Computed values

- gas-phase addition MoO2(acac)2 + HCl → MoO(acac)2(OH)Cl, acac: acetylacetonate: PBE0-D3(BJ)//ωB97X-D3(BJ) (remark: not checked against measurements) reaction enthalpy at 298 K -1.4 kJ/mol
- gas-phase reaction Si(CH3)3(N(C(CH3)(NCH(CH3)2))(CH(CH3)2)) → Si(CH3)3(NHCH(CH3)2) + CH3CH(CH3)NCCH2: RPBE//PBE0-D3(BJ) (remark: not checked against measurements) reaction enthalpy at 298 K 39.8 kJ/mol
- ligand redistribution TaI₅(g) + AlH₃(g) → TaHI₄(g) + AlH₂I(g): PW6B95-D3(BJ)//ωB97X-D3(BJ) (remark: not checked against measurements) reaction enthalpy at 298 K -45.7 kJ/mol
- gas-phase reaction Mo(NtBu)2(NMe2)2 + H2O → Mo(NtBu)2(NMe2)(OH) + HNMe2: ωB97M-V//PBE0-D3(BJ) (remark: not checked against measurements) reaction enthalpy at 298 K -18.5 kJ/mol, Gibbs energy of reaction at 298 K and 1 bar -26 kJ/mol, Gibbs energy of reaction at 500 K and 1 bar -33 kJ/mol, Gibbs energy of reaction at 700 K and 1 bar -40 kJ/mol
- ligand redistribution IrF₆(g) + AlH₃(g) → IrHF₅(g) + AlH₂F(g): ωB97M-V//ωB97X-D3(BJ) (remark: not checked against measurements; strong spin-orbit coupling is left out) reaction enthalpy at 298 K -203.9 kJ/mol, Gibbs energy of reaction at 100 °C and 1 bar -220.8 kJ/mol, Gibbs energy of reaction at 200 °C and 1 bar -224.8 kJ/mol, Gibbs energy of reaction at 300 °C and 1 bar -228.7 kJ/mol, Gibbs energy of reaction at 400 °C and 1 bar -232.6 kJ/mol
- gas-phase reaction AlH2(MeCp) → AlH2 + MeCp: PBE0-D3(BJ) (remark: not checked against measurements) reaction enthalpy at 298 K 327.4 kJ/mol, reaction entropy at 298 K and 1 bar 178 J/(mol K)
- the gas-phase reaction Ga(NEtMe)3 + H2S → Ga(NEtMe)2(SH) + HNEtMe: r2SCAN-D4//PBE0-D3(BJ) (remark: not checked against measurements) reaction enthalpy at 298 K -63.7 kJ/mol
- the gas-phase reaction RhCl(CO)2 + H2 → RhH(CO)2 + HCl: CCSD(T)//PBE0-D3(BJ) (remark: not checked against measurements) reaction enthalpy at 298 K 75.5 kJ/mol
- gas-phase reaction WF6 + SiH(NH2)3 → WHF5 + SiF(NH2)3, second reactant: a molecular model of a hydride on nitride; surface modeled: silicon nitride: ωB97M-V//ωB97X-D3(BJ) (remark: not checked against measurements) reaction enthalpy at 298 K 1.3 kJ/mol, Gibbs energy of reaction at 100 °C and 1 bar -12.0 kJ/mol, Gibbs energy of reaction at 200 °C and 1 bar -15.1 kJ/mol, Gibbs energy of reaction at 300 °C and 1 bar -18.1 kJ/mol, Gibbs energy of reaction at 400 °C and 1 bar -21.1 kJ/mol
- gas-phase reaction Zr(OEt)4 + H2S → Zr(OEt)3(SH) + EtOH: CCSD(T)//PBE0-D3(BJ) (remark: not checked against measurements) reaction enthalpy at 298 K 38.1 kJ/mol
- gas-phase reaction Ge(NEt2)4 + HF → GeF(NEt2)3 + HNEt2: ωB97M-V//PBE0-D3(BJ) (remark: not checked against measurements) reaction enthalpy at 298 K -68.9 kJ/mol, Gibbs energy of reaction at 298 K and 1 bar -88 kJ/mol, Gibbs energy of reaction at 500 K and 1 bar -100 kJ/mol, Gibbs energy of reaction at 700 K and 1 bar -111 kJ/mol
- gas-phase reaction Ta(NtBu)(NEtMe)3 + HF → Ta(NtBu)F(NEtMe)2 + HNEtMe: PBE0-D3(BJ) (remark: not checked against measurements) reaction enthalpy at 298 K -89.2 kJ/mol, reaction entropy at 298 K and 1 bar 52 J/(mol K)
- the gas-phase reaction SiMe2Cl2 + NH3 → SiMe2Cl(NH2) + HCl: PBE0-D3(BJ) reaction enthalpy at 298 K 39.2 kJ/mol, reaction entropy at 298 K and 1 bar 2 J/(mol K)
- gas-phase abstraction Ni(acac)2 + H → Ni(CH3C(O)CHC(CH2)O)(acac) + H2, acac: acetylacetonate: ωB97M-V//ωB97X-D3(BJ) (remark: this method missed its lab check on transition metals' reaction enthalpies; a ground state's spin is unsure) reaction enthalpy at 298 K -37.2 kJ/mol, Gibbs energy of reaction at 100 °C and 1 bar -43.3 kJ/mol, Gibbs energy of reaction at 200 °C and 1 bar -45.4 kJ/mol, Gibbs energy of reaction at 300 °C and 1 bar -47.6 kJ/mol, Gibbs energy of reaction at 400 °C and 1 bar -49.8 kJ/mol
- gas-phase reaction Al(EtCp)I2 → Al(cyclo[C(CH2)CHCHCHCH])I2 + CH3: CCSD(T)//PBE0-D3(BJ) (remark: not checked against measurements) reaction enthalpy at 298 K 330.8 kJ/mol
- gas-phase abstraction pathway from SiH₄ + OH to SiH₃ + H₂O: r2SCAN-D4//ωB97X-D3(BJ) reaction enthalpy at 298 K -111.2 kJ/mol